Simulation summary

According to r²SCAN with spin–orbit coupling, electrons in PtHg4 (Im-3m) (remark: The undoped crystal's own electrons and holes change the coefficient by 10 μV/K or more up to 10²¹ per cm³ at 300 K, up to 10²¹ at 600 K and up to 10²¹ at 900 K, and the second set's often at heavier doping and lower temperature too. Those values, of which some even have their sign reversed, hang on the overlap, and on giving electrons and holes the same relaxation time. HSE06 gives these bands no gap) has a Seebeck coefficient α for a doping density of 1e+18/cm³ at 300 K of 18 μV K⁻¹, a Seebeck coefficient α for a doping density of 1e+19/cm³ at 300 K of 18 μV K⁻¹, a Seebeck coefficient α for a doping density of 1e+20/cm³ at 300 K of 19 μV K⁻¹ and a Seebeck coefficient α for a doping density of 1e+21/cm³ at 300 K of 17 μV K⁻¹.
According to r²SCAN with spin–orbit coupling, conduction electrons in In7AlP8 (F-43m) has a Seebeck coefficient α for a doping density of 1e+18/cm³ at 300 K of -214 μV K⁻¹, a Seebeck coefficient α for a doping density of 1e+19/cm³ at 300 K of -72 μV K⁻¹ and a Seebeck coefficient α for a doping density of 1e+20/cm³ at 300 K of -28 μV K⁻¹.